crystal; space group; system; method; remark; result; experiment
CuSn3O4; P4mm; -; rev-vdW-DF2; -; DOS near EF (about ±0.2 eV) 0.223 states/eV per atom; -
RhNi4; I4/mmm; -; vdW-DF-C09; -; "DOS near EF (about ±0.2 eV) 1.633 states/eV per atom; spin polarization near the Fermi level -52.38 %; maximum local spin moment 0.664 μ_B"; -
RuCu3Al3; R3m; -; vdW-DF2; -; DOS near EF (about ±0.2 eV) 0.577 states/eV per atom; -
CdMn3Se2Te2; R3m; -; AM05; not the ground state; "DOS near EF (about ±0.2 eV) 0.344 states/eV per atom; spin polarization near the Fermi level -85.49 %; maximum local spin moment 4.380 μ_B"; -
MnP-type IrSi; -; +4.5% strain along [010], no Poisson relaxation; DFT-PBEsol; -; "DOS near EF (about ±0.2 eV) 0.515 states/eV per atom; total energy per atom referenced to zero strain 18.58 meV atom⁻¹; σ (uniaxial, tension positive) 8.704 GPa"; -
Ba2WInO6; Fm-3m; -; LDA (VWN); doubtful: the average over energy may be far from the value at the Fermi level itself, and can even change the other way; DOS near EF (about ±0.2 eV) 0.768 states/eV per atom; -
MnTe2; P63mc; constrained to the TiTe2 lattice; MS-B86bl; -; "DOS near EF (about ±0.2 eV) 0.423 states/eV per atom; spin polarization near the Fermi level 77.75 %; maximum local spin moment 3.461 μ_B"; unstrained MnTe2 (cubic, Pa-3): ordered moment 5 μB (for Mn, 4.2 K)
SrMnP; P4/nmm; at 3 GPa; DFT-r2SCAN; -; "DOS near EF (about ±0.2 eV) 0.418 states/eV per atom; spin polarization near the Fermi level -48.54 %; maximum local spin moment 2.096 μ_B"; -
CdAsI; P21/m; +3% biaxial strain in the (001) plane; HSE06+D3(BJ); -; DOS near EF (about ±0.2 eV) 0.137 states/eV per atom; -
IrSnTe4; P2/m; -; rVV10; -; "DOS near EF (about ±0.2 eV) 0.425 states/eV per atom; G_VRH 24.61 GPa; VRH Young's modulus 63.30 GPa; polycrystalline Poisson's ratio ν (Hill average) 0.286; longitudinal wave velocity of the polycrystalline aggregate 3.232 km/s; transverse sound velocity vt of the polycrystalline aggregate 1.769 km/s"; -
RbVOI4; C2/m; -; rev-vdW-DF2; -; "DOS near EF (about ±0.2 eV) 0.562 states/eV per atom; spin polarization near the Fermi level 56.98 %; maximum local spin moment 0.719 μ_B"; -
Cu2In3Sn; Cmmm; -; r2SCAN+SOC; -; DOS near EF (about ±0.2 eV) 0.395 states/eV per atom; -
CuAgNi2Al2; Amm2; -; HISS; -; DOS near EF (about ±0.2 eV) 0.306 states/eV per atom; -
Ti4WC4N; R-3m; -; DFT-HSE06; -; DOS near EF (about ±0.2 eV) 0.252 states/eV per atom; -
hexagonal WC; -; -1.5% (11-20) biaxial strain; MS-PBEl; -; "DOS near EF (about ±0.2 eV) 0.144 states/eV per atom; total energy per atom referenced to zero strain 13.15 meV atom⁻¹; average in-plane stress (tensile positive) -13.66 GPa"; -
Sn5C4O; R-3m; -; r2SCAN+D3(BJ)-ATM; -; DOS near EF (about ±0.2 eV) 0.189 states/eV per atom; -